DFT results

Compound; Theory; Remark; Result
Cu3Al(100)/Cr2AlC(0001); r2SCAN+rVV10; -; "work of separation 4.28 J m-2; minimum interfacial distance 2.39 Å; contact potential difference (CPD) 0.230 eV"
Ag2O(110)/NaBr(110), coincidence cell 2; r2SCAN+rVV10; -; "work of separation 0.689 J m-2; minimum interfacial distance 2.29 Å; interfacial dipole shift 0.599 eV"
PtF4(100)/PbClF(001); r2SCAN+rVV10; -; "work of separation 0.718 J m-2; minimum interfacial distance 2.29 Å; interfacial dipole shift 2.57 eV"
Pm-3m LaMg(110) on I-42d ZnGeAs2(110); r2SCAN+rVV10; this method failed a lab check: work of separation; work of separation 2.21 J m-2